{"formula": "Co2LiZr2", "sg": "Immm, no. 71", "xc": "MS2", "remark": "doubtful: the average over energy may be far from the value at the Fermi level itself, and can even change the other way", "mean density of states in a window of roughly ±0.2 eV centred on EF [states/eV per atom]": 0.771}
{"formula": "CuPtRhTi", "sg": "Pmmm, no. 47", "case": "at 6 GPa", "xc": "DFT (LDA)", "mean density of states in a window of roughly ±0.2 eV centred on EF [states/eV per atom]": 0.201, "average Fermi velocity [10⁵ m/s]": 4.281}
{"formula": "Pt3W2", "sg": "P3m1, no. 156", "case": "at 12 GPa", "xc": "DFT (LDA)", "mean density of states in a window of roughly ±0.2 eV centred on EF [states/eV per atom]": 0.778}
{"formula": "Pt5GeP", "sg": "P4/mmm", "xc": "WC", "mean density of states in a window of roughly ±0.2 eV centred on EF [states/eV per atom]": 0.454}
{"formula": "V2RuNi2Si4", "sg": "P3m1", "xc": "DFT-PBEsol", "mean density of states in a window of roughly ±0.2 eV centred on EF [states/eV per atom]": 0.754, "near-EF spin polarization [%]": 14.18, "maximum atom-resolved spin moment [Bohr magnetons]": 0.517, "MAE (positive for easy axis) [meV per atom]": -0.018, "uniaxial magnetocrystalline anisotropy constant Ku (positive for easy axis) [MJ/m³]": -0.209, "orbital magnetic moment of the most magnetic element [Bohr magnetons]": -0.011}
{"formula": "AsCuNb6P", "sg": "P-6, no. 174", "case": "+1.2% biaxial strain in the (0001) plane", "xc": "vdW-DF-cx", "mean density of states in a window of roughly ±0.2 eV centred on EF [states/eV per atom]": 0.909}
{"formula": "AlAu2InO4", "sg": "R-3m, no. 166", "xc": "DFT-PBEsol", "mean density of states in a window of roughly ±0.2 eV centred on EF [states/eV per atom]": 0.113, "VRH shear modulus G [GPa]": 46.37, "E_VRH [GPa]": 126.7, "C11 [GPa]": 205.7, "C12 [GPa]": 96.16, "C13 [GPa]": 119.8}
{"formula": "Ag3Ba2Se2Te2", "sg": "I4/mmm, no. 139", "xc": "DFT-PBEsol", "mean density of states in a window of roughly ±0.2 eV centred on EF [states/eV per atom]": 0.135}
{"formula": "PbPd7", "sg": "Fm-3m, no. 225", "case": "at 2 GPa", "xc": "r²SCAN+SOC", "mean density of states in a window of roughly ±0.2 eV centred on EF [states/eV per atom]": 1.126}
{"formula": "β1-Cu3Al", "sg": "Fm-3m", "case": "-0.75% biaxial strain in the (110) plane", "xc": "WC", "mean density of states in a window of roughly ±0.2 eV centred on EF [states/eV per atom]": 0.265, "average Fermi velocity [10⁵ m/s]": 11.77, "strain energy [meV per atom]": 1.346, "mean in-plane stress σ∥ (positive = tensile) [GPa]": -2.278}
{"formula": "BaSrNiSbO6", "sg": "F-43m", "xc": "DFT-PBEsol", "remark": "doubtful: the average over energy may be far from the value at the Fermi level itself, and can even change the other way", "mean density of states in a window of roughly ±0.2 eV centred on EF [states/eV per atom]": 0.179}
{"formula": "NO2Ti3", "sg": "P-3m1, no. 164", "xc": "WC", "mean density of states in a window of roughly ±0.2 eV centred on EF [states/eV per atom]": 0.538}